With PET-OMat-S (machine-learned potential), we obtain for rhombohedral perovskite lanthanum aluminium oxide (-1.2% strain applied along the [1-100] axis) an average κL at room temperature of 7.608 W/m·K and a mean phonon thermal conductivity κph at room temperature, excluding phonon-isotope scattering of 7.614 W/m·K. Experimentally, unstrained LaAlO3 (R-3c) has a thermal conductivity of 0.32 W/(cm K) (single crystal, substrate at superconducting YBCO bolometer operating temperature).

With DFT-HSE06, we obtain for MgSnO3 (P21/m) (-2.4% uniaxial strain along [010], other dimensions held) a mean NN distance of 1.986 Å, a minimum first-shell distance around Sn of 1.997 Å and a largest Sn–ligand distance in the first coordination shell of 2.148 Å.

Calculations on Al3As5B2 (Imm2) with DFT-PBEsol yield a volume of 19 A^3/atom.

With DFT-PBEsol, we obtain for intermetallic Hf2V3Mn (R-3m) (remark: without LO-TO splitting) an ω_max(Γ) of 328 1/cm.